{"compound": "SnAt2", "space_group": "P63mc", "system": "2D sheet, 1 monolayer", "method": "rVV10", "energy of cleavage [J/m2]": 0.30}